According to r2SCAN meta-GGA, ScInN2 (space group #129) has a lattice parameter a of 3.246 Å, a lattice parameter c of 9.181 Å, a ρ of 6.448 g cm⁻³, an average distance from each atom to its closest neighbor of 2.249 Å, a shortest N–neighbor distance in the first coordination shell of 2.203 Å and a maximum distance from N to its first-shell neighbors of 2.344 Å.
At the DFT-LDA level, Nb3Co2Ga3 (space group #189) shows a DOS near EF (about ±0.2 eV) of 0.943 states/eV per atom and a maximum atom-resolved spin moment of 0.000 μ_B.
According to HSE06 hybrid DFT, InGaN2 (space group #156) has a mean atomic volume of 13 Å³/atom.
According to RS-DDH, TiPt2S3Se3 (space group #8) has a theoretical bandgap energy of 0.9 eV.
According to DFT (PBEsol), ZrTiMo (space group P3m1) has a ρ(300 K) of 47 μΩ cm.
According to HSE06 hybrid DFT, HfZrCu (space group P4/mmm) has a mean atomic volume of 19 Å³/atom.
At the DFT (PBEsol) level, CaLaPdAu (space group #216) shows a Debye temperature (elastic) of 194.9 K.
At the HSE06 hybrid DFT level, NaCu4P3 (space group R-3m) shows a lowest zone-center optical phonon frequency (negative if imaginary) of 59.40 cm-1.
According to r2SCAN+rVV10, HfRhNiCu (space group #47) (biaxial ε∥ = +1.6%, (001) plane) has a DOS near EF (about ±0.2 eV) of 0.251 states/eV per atom, a Fermi-surface average of vF of 3.303 10⁵ m/s and a mean in-plane stress (negative in compression) of 4.532 GPa.
At the r2SCAN meta-GGA level, gamma-Ge3N4 (space group Fd-3m) (+1% uniaxial strain along [001]) shows a mean atomic volume of 10 Å³/atom.
At the TM level, NaInF2Cl2 (space group P4/mmm) shows a conduction-band effective mass of 0.37 m₀.
At the r2SCAN meta-GGA level, FePt2Ni (space group P4/mmm) (-2.25% uniaxial strain along [001], other dimensions held) shows a lowest zone-center optical phonon frequency (negative if imaginary) of 110.4 cm-1.
At the r2SCAN meta-GGA level, Ca3GaN (space group #221) shows a mean atomic volume of 23 Å³/atom.
According to r2SCAN meta-GGA, TlSbBr6 (space group C2/m) has a formation energy per atom of -0.7 eV atom⁻¹.
At the HSE06+D3(BJ) level, In3Ga5Se5S3 (space group #156) (under 2 GPa) (remark: without LO-TO splitting) shows a highest optical phonon frequency at Γ of 341 cm-1.
According to HSE06+D3(BJ), 2H-TaSe2 ([1-100] axis strained uniaxially by -1.6%) has a DOS near EF (about ±0.2 eV) of 0.629 states/eV per atom, an E(ε) − E(0) of 2.502 meV/atom and a uniaxial stress σ (positive in tension) of -2.516 GPa.
At the r2SCAN meta-GGA level, Mg2PdPtH8 (space group #12) shows a DOS near EF (about ±0.4 eV) of 0.041 states/eV per atom.
According to vdW-DF2, MgGeN2 (space group #8) has a lowest zone-center optical phonon frequency (negative if imaginary) of 142.2 cm-1.
Measurements on SnO2 (P42/mnm) find a band gap of 3.6 eV (n-type). At the MS1 level, pyrite-type SnO2 (space group #205) ([110]–[001] shear strain: +1.5%) shows a theoretical direct band gap of 1.590 eV.
At the DFT-LDA level, FeIr3 (space group #123) shows a net spin moment of 0.0 μB per atom.
At the optB88-vdW level, Sr2PCl (space group R-3m) (on the lattice of Ba2PCl) shows a conduction-band effective mass of 0.26 m₀.
At the r2SCAN+D3(BJ) level, TaNbSSe3 (space group #156) shows a formation energy per atom of -1.0 eV atom⁻¹.
According to DFT-LDA, AgSnF6 (space group #2) (remark: doubtful) has a DOS near EF (about ±0.2 eV) of 1.146 states/eV per atom.
At the DFT (PBEsol) level, CdAl4As4S (space group #160) (biaxial ε∥ = +0.5%, (10-10) plane) shows a lowest zone-center optical phonon frequency (negative if imaginary) of 40.10 cm-1, a mean clamped-ion dielectric constant of 8.926 and a directionally averaged long-wavelength refractive index of 2.988.
At the DFT-LDA level, L12 Ni3Pd (remark: without LO-TO splitting) shows a highest optical phonon frequency at Γ of 286 cm-1.
According to r2SCAN meta-GGA, K2PtS2 (space group #36) has a theoretical bandgap energy of 1.5 eV.
At the rVV10 level, ZrSn2S5Se (space group #156) (biaxial ε∥ = -1.6%, (0001) plane) shows an E(ε) − E(0) of 5.445 meV/atom and a mean in-plane stress (negative in compression) of -2.331 GPa.
At the DFT-LDA level, CaPdGeSi2 (space group #107) shows a DOS near EF (about ±0.2 eV) of 0.281 states/eV per atom.
At the DFT (PBEsol) level, stannite CuZn2GaSe4 shows a formation energy per atom of -0.6 eV atom⁻¹.
According to DFT (PBEsol), RuCuP (space group F-43m) has a compression modulus of 213 GPa.
At the DFT-LDA level, Ag5Al (space group #123) ([100] axis strained uniaxially by +0.75%) shows a DOS near EF (about ±0.2 eV) of 0.281 states/eV per atom, an E(ε) − E(0) of 0.282 meV/atom and a uniaxial stress σ (positive in tension) of 0.366 GPa.
According to revTPSS, Li2MgCdAs2 (space group #115) has a mean atomic volume of 20 Å³/atom.